Computed values

NbB2 [P6/mmm], migration of the O interstitial, rate-limiting transition state for 3D diffusion, O with 2 B and 3 Nb neighbors; r2SCAN (remark: the real crystal is probably full of vacancies, unlike this ideal one); minimum O-B distance 1.82 Å; minimum O-Nb distance 2.04 Å; d(O–nearest ideal B site) 1.67 Å; O hop length 1.05 Å